Computed values

- rhombohedral CuBeAlO3 (R3m): r²SCAN heat of formation -2.51 eV per atom
- rhombohedral AlSiS3 (R-3): HSE06+D3 heat of formation -0.94 eV per atom